Simulation summary

[Co(C5H7O2)(OH)(H2O)3]⁺(aq), octahedral, singlet, ligand bound by 2 carbonyl O; ligand, in any protonation state: acetylacetonate by ωB97M-V/SMD//B3LYP-D4 with no outer waters → Wiberg bond order from Co to the ligand's carbonyl O 0.44, Wiberg bond order from Co to hydroxide 0.59, lowest Wiberg bond order from Co to water 0.23, highest Wiberg bond order from Co to water 0.27